cubic Y2O3 [Ia-3], Ge on Y's site next to a vacancy of Y, charge -1, spin 1/2, on the Y site with 6 O at a mean 2.28 Å and the Y site with 6 O at a mean 2.28 Å, about C1 symmetry, nucleus: O with 1 Ge at 1.81 Å and 3 Y at 2.42 to 2.50 Å, 2.89 Å from the atom with the most spin; DD-PBE0 on HSE06 geometries (remark: this charge is never the stable one); isotropic ¹⁷O hyperfine coupling a -2.20 MHz; axial ¹⁷O hyperfine coupling b (A∥ = a + 2b) -3.48 MHz; quadrupole coupling eQVzz/h of ¹⁷O -5.12 MHz; net spin on the atom (in its Voronoi cell) 0.016 electrons
entrance-channel complex of the gas-phase MoO2Br2 + Si(NH2)3 → MoOBr2 + Si(O)(NH2)3 reaction, doublet; second reactant: a molecular model of a K centre, which is a threefold Si with an unpaired electron; surface modeled: silicon nitride; PW6B95-D3(BJ)//ωB97X-D3(BJ) (remark: not checked against measurements); enthalpy at 298 K relative to the separated reactants -110.3 kJ/mol
a-In-Zn-O (cation ratio In:Zn = 5:1), In atom (bonded to 6 O; 2.80 Å from the defect) at interstitial H (charge -1; as H on metal; nearest metals In at 1.8 Å, In at 2.1 Å, In at 2.8 Å, In at 3.1 Å and In at 3.2 Å); LAK on r²SCAN geometries (remark: such values missed their lab check, which had only other elements; a learned potential made the glass; usually not the lowest form at this charge); quadrupole coupling C_Q of ¹¹⁵In 169 MHz
reaction SiH2Cl2* → SiHCl2* + H* on Si-terminated IrSi(011) (axes b < a < c) precovered with 5.1 F per nm², 1.57 nm² cell; optB88-vdW//rev-vdW-DF2 (remark: not checked against measurements; it may split as it lands); reaction energy (each species adsorbed separately) -1.16 eV
Zr-substituted wurtzite ZnO (cation-site fraction 2.08%) with compensating cation vacancies (cation-site fraction 2.08%), stress-free, one quasi-random Zn46ZrO48 cell, single domain; r2SCAN meta-GGA (remark: not checked against measurements); piezoelectric constant e33 1.38 C/m²; piezoelectric constant e31 -0.59 C/m²; piezoelectric constant e15 -0.46 C/m²; piezoelectric constant e31,f of a clamped film -1.32 C/m²
layered hexagonal (held flat) ZnO with Ca on 16.7% of the cation sites, stress-free, one quasi-random Zn40Ca8O48 cell; HSE06 on r²SCAN+rVV10 geometries (remark: this method missed its lab check); computed band gap (counting any defect levels) 2.96 eV
bare W(110), C atom (in C5H7CuO2; bonded to O and 2 C, and to W of the surface) of the adsorbed product of the step Cu(acac)2 → Cu(acac)* + acac*, coverage 0.88 per nm²; RPBE ΔSCF on r²SCAN+rVV10 geometries (remark: not checked against measurements; the product may have lower forms); core-level C 1s binding-energy shift (relative to C bonded to 4 H in gaseous CH4, after adding the adsorbate-free surface's work function) -1.22 eV
OH/H-terminated GaAs(110), with one OH per surface Ga and one H per surface As, reaction O-H* + Si2Cl6 → O-Si(SiCl3)Cl2* + HCl (first ligand exchange; SiCl3 = trichlorosilyl), 1.35 nm² cell; HSE06-D3(BJ)//r²SCAN+rVV10 (remark: r2SCAN+rVV10 missed its lab check on barriers; a lower path may exist); activation barrier (from the adsorbed state) 0.18 eV; transition-state energy (relative to the separated reactants) -0.58 eV; reverse barrier (from the adsorbed products) 0.69 eV; overall barrier (largest rise from any state to a later one, desorption included) 0.23 eV
Ta substituting for Co at the coincidence interface of Si-terminated CoSi2(111) with β-Si3N4(0001), one solute atom per 0.49 nm², matched at 4:1 surface cells, rotated by 0°, Si3N4 strained by -1.2% and -1.2%; r2SCAN meta-GGA (remark: not checked against measurements; an idealized interface, with no sites tried inside the Si3N4; depends on the coverage, as the cell is narrow); segregation energy from its most stable form, off the lattice sites beside an empty Co site, in bulk CoSi2 (negative if bound) (most stable site) -1.07 eV
the reaction Rh(EtCp)(cod)* → Rh(EtCp)* + cod* on Rh(111) precovered with 7.6 O per nm², 1.57 nm² cell, cod: 1,5-cyclooctadiene; rev-vdW-DF2 (remark: this method missed its lab check on clean surfaces' barriers; includes a transfer of charge that depends on the cell, and is probably overstated; the layer has a lower arrangement that the search missed; the search may have missed a lower arrangement of the layer; the path may rise further; only an estimate, as no saddle converged); activation barrier from the adsorbed reactant 1.36 eV
monoclinic gallium(III) oxide, nearest-neighbor C_O–Ti_Ga pair, charge 0, spin 1/2, on the Ga site with 6 O at a mean 2.00 Å and the O site with 3 Ga at a mean 1.87 Å, about Cs symmetry, nucleus: Ga with 4 O at 1.83 to 1.87 Å, 3.32 Å from the atom with the most spin, mean of 2 alike; r²SCAN on HSE06 geometries (remark: this charge is never the stable one); quadrupole coupling eQVzz/h of ⁶⁹Ga 13.3 MHz; net spin on the atom (in its Voronoi cell) -0.001 electrons
ZrCl4 adsorbed on Ge(110), with one H on each top Ge atom, coverage 0.74 per nm², intact; ωB97M-V//r²SCAN+rVV10 (remark: not checked against measurements); adsorption energy (negative if bound) -0.47 eV
sapphire (aluminum oxide), nearest-neighbor N_O–Cu_i pair, charge +2, spin 1, about C1 symmetry, nucleus: O with 4 Al at 1.90 to 2.09 Å and 1 Cu at 1.94 Å, 1.94 Å from the atom with the most spin, mean of 2 alike; HSE06 hybrid DFT; principal ¹⁷O hyperfine value (smallest in size) -8.69 MHz; principal ¹⁷O hyperfine value (middle in size) -9.31 MHz; principal ¹⁷O hyperfine value (largest in size) -45.0 MHz; core-polarization part of the isotropic ¹⁷O hyperfine coupling 9.55 MHz
amorphous Al2O3 on amorphous InGaZn4O7, In atom (bonded to 5 O at 2.05 to 2.15 Å; 2.3 Å from the defect's centre; 2.1 Å into the amorphous InGaZn4O7 from the interface) at an O vacancy (charge +2; 1.4 Å into the amorphous InGaZn4O7 from the interface) in a stack; PBEsol ΔSCF on HSE06 geometries (remark: atoms' shifts narrowly missed their lab check; one small model of the interface); core-level In 3d binding-energy shift (relative to the same atom without the defect) 0.61 eV; initial-state part of the In 3d shift (relative to the same atom without the defect) 0.67 eV; final-state (screening) part of the In 3d shift (relative to the same atom without the defect) -0.06 eV
ruthenium(0001) carrying a quarter monolayer of oxygen in hcp hollows, (2×2), band of the skeletal bend at N bonded to two C, Ru and Ti (the lower in wavenumber of 2 such; one mode per cell) at the reacting site after the step Ti(NMe2)4 → Ti(NMe2)3* + NMe2*, 1.0 nm² cell; DFT (PBEsol) (remark: such values missed their lab check in r2SCAN+rVV10; the product may have lower forms); harmonic wavenumber 452 cm-1
clean Mo(110), C atom (bonded to 3 H and C; one of 8 alike) of intact adsorbed Hf(OiPr)4, coverage 0.65 per nm²; PBEsol ΔSCF on r²SCAN+rVV10 geometries (remark: not checked against measurements); core-level C 1s binding-energy shift (relative to C bonded to 3 H and C in gaseous Hf(OiPr)4, after adding the adsorbate-free surface's work function) -0.65 eV
Heusler Ni2HfAl [Fm-3m]; r²SCAN + spin-orbit coupling + Boltzmann transport (remark: the same calculation in r2SCAN missed its lab check); phonon-limited resistivity at 295 K 39.1 μΩ cm; phonon-limited resistivity at 373 K 49.4 μΩ cm
the second transition state in the aqueous cleavage of the Ge-O bond of Ge(OGeH3)2(OH)-OGeH3 (a cluster model of GeO2) by HF with H3O⁺, 3 further explicit waters, etchant at 1 mol/L, its parts already together, associative path; at this point: Ge-O breaks; B3LYP-D4/C-PCM; Ge-O distance (bond to the leaving group) 2.556 Å; magnitude of the imaginary frequency 49 cm-1
gas-phase insertion TiCpCl3 + SiF2 → Ti(SiClF2)CpCl2; transition-state theory with Eckart tunneling on r²SCAN-D4//ωB97X-D3(BJ) (remark: the same calculation in ωB97M-V missed its lab check on rates; overstated, as the saddle lies below the reactants; may be far slower at low pressure); log10 of the rate constant in cm³ molecule⁻¹ s⁻¹ (100 °C, high-pressure limit) -15.1; log10 of the rate constant in cm³ molecule⁻¹ s⁻¹ (200 °C, high-pressure limit) -15.2; log10 of the rate constant in cm³ molecule⁻¹ s⁻¹ (300 °C, high-pressure limit) -15.3; log10 of the rate constant in cm³ molecule⁻¹ s⁻¹ (400 °C, high-pressure limit) -15.3
InP [F-43m], C on In's site at the P core of the 90° Shockley partial, Burgers vector 1/6⟨112⟩, line along ⟨110⟩, glide plane (111), core structure: glide set, with the double-period reconstruction, one defect per 16.7 Å of line; r2SCAN meta-GGA (remark: this method missed its lab check in Si); binding energy to the dislocation (positive if they attract, Fermi level at mid-gap, charge 0 at the core and +1 in the bulk) 0.95 eV; binding energy to the dislocation (positive if they attract, charge +1) 0.62 eV; binding energy to the dislocation (positive if they attract, charge 0) 1.16 eV; binding energy to the dislocation (positive if they attract, charge -1) 1.67 eV
a-Ga-Zn-O (cation ratio Ga:Zn = 1:5), H atom (of a hydroxyl; nearest O at 0.983 and 1.89 Å; its O has Zn at 1.95 Å (which has 4 O), Zn at 2.00 Å (4 O)) at interstitial H (charge +1; as a hydroxyl; nearest metals Zn at 2.4 Å, Zn at 2.6 Å, Zn at 3.1 Å, Ga at 3.1 Å and Zn at 3.1 Å); LAK on r²SCAN geometries (remark: such values missed their lab check, which had only other elements; a learned potential made the glass); quadrupole coupling C_Q of ²H 0.240 MHz; field-gradient asymmetry η 0.09
reaction TiI* → Ti* + I* on Al-terminated Al3Ti(110) precovered with 10.7 C per nm², 1.4 nm² cell; optB88-vdW//rev-vdW-DF2 (remark: the same calculation in rev-vdW-DF2 missed its lab check on clean surfaces' barriers; the layer has a lower arrangement that the search missed; the surface itself rearranges; may include a further rebuilding of the surface); energy of the transition state less that on the clean surface, both relative to the gas -2.93 eV
a-In-Ga-O (cation ratio In:Ga = 1:2), Ga atom (bonded to 5 O; 3.06 Å from the defect) at interstitial H (charge -1; as a hydroxyl; nearest metals Ga at 2.4 Å, Ga at 2.4 Å, Ga at 2.5 Å, In at 2.6 Å and Ga at 3.1 Å); r2SCAN meta-GGA (remark: not checked against measurements; a learned potential made the glass; metals trap two of the electrons, and in HSE06 such forms are almost never as stable as charge +1; includes a lasting rearrangement of the glass; without the cell's charged background, about 0.2 eV higher per unit of positive charge; with the core hole its sign may differ); initial-state Ga 1s binding-energy shift (relative to its element's mean in the defect-free film) -0.50 eV; initial-state Ga 1s binding-energy shift (relative to the same atom without the defect) -0.04 eV
bilayer of GaSe-type Ga2SSe (Se-Ga-Ga-S from the bottom) on GaSe in AbbA AccA stacking, sites lettered from the bottom, anions in capitals, strained to a common lattice; HSE06-D3(BJ) on r²SCAN+rVV10 geometries (remark: not checked against measurements); electrostatic potential step (vacuum above minus below) -215.6 mV
bare AlN(10-10) surface, ordered monolayer of the carboxylic acid C13H10O2 (R-COOH → RCOO* + H*, R = biphenyl-4-yl, H* on a surface anion), 2.59 molecules per nm², 2 per cell; rev-vdW-DF2; mean number of bonds to the surface 2 per molecule; mean bond length from the molecule's O to the surface's Al 1.88 Å
initially bare Al(100), after adsorbing 0.8 N per nm², reaction NH3(g) → N(surface) + 3/2 H2(g), 1.27 nm² cell; r²SCAN+rVV10 (remark: this method missed its lab check; a rebuilt layer, which a real surface needn't reach); mean reaction energy (from zero up to this coverage) -0.20 eV
the reaction CuI* + Al* → AlI* + Cu* on Cu(111); rev-vdW-DF2 (remark: this method missed its lab check; the saddle is only one stage's, and another may be higher; a lower minimum lies just before the saddle; DFT didn't follow the whole path; the top lies below the separated reactants or products); activation barrier from the separately adsorbed reactants -0.12 eV
first-order saddle point on the gas-phase ligand-exchange pathway from AlHCl2 + SiH4 to AlH2Cl + SiH3Cl, singlet path; ωB97X-D3(BJ); Si-Cl distance (forming bond) 2.37 Å; Si-Cl Mayer bond order (forming bond) 0.59
the aqueous equilibrium [Rh(H2O)6]³⁺ + C5H7O2⁻ ⇌ [Rh(C5H7O2)(H2O)4]²⁺ + 2 H2O, ligand, in any protonation state: acetylacetonate; DLPNO-CCSD(T)/CBS//B3LYP-D4 plus ωB97M-V/SMD solvation with no outer waters (remark: the same calculation in ωB97M-V/SMD missed its lab check; the method's mean absolute error on like measurements is 9.5 log units); log10 of the binding constant at 25 °C 32.3
interstitial O near SiO2 on polar GaN faces, 0.2 Å into the GaN from interface 1, the Ga face, (0001), of GaN against SiO2, bonded to 2 Ga + 1 N at charge +2, bonded to 3 Ga at charge -2; HSE06 hybrid DFT (remark: one site in one model); net spin moment (charge state +2) 2 μB; length of the O atom's shortest bond, to N (charge state +2) 1.245 Å; intrinsic atomic orbital (IAO) charge of the O atom (charge state +2) -0.18 e; largest Hirshfeld spin of one atom, on N (charge state +2) 1.02 μB
bare RuAl(110) surface, ordered monolayer of the carboxylic acid C12H24O2 (R-COOH → RCOO* + ½ H2, R = undecyl), 5.32 molecules per nm², 2 per cell; rev-vdW-DF2 (remark: this kind of calculation missed its lab check; r2SCAN+rVV10's magnetism here may be an artefact); monolayer thickness (from the uncoated surface's top atom to the molecules', not counting H) 15.4 Å
alpha-quartz silicon dioxide, nearest-neighbor Mg_Si–Na_i pair, charge 0, spin 1/2, about C1 symmetry, nucleus: O with 1 Si at 1.61 Å, 1 Mg at 1.92 Å and 1 Na at 2.43 Å, 2.34 Å from the atom with the most spin; HSE06 hybrid DFT; net p spin on the atom (in its PAW sphere) 0.362 electrons